{"formula": "Cu3Mg4HfO12", "sg": "Im-3", "case": "species: Li", "xc": "DFT-r2SCAN", "energy released on reaction with solid lithium [eV per Li atom]": 3.56, "first-step mass gain due to Li uptake [%]": 3.2}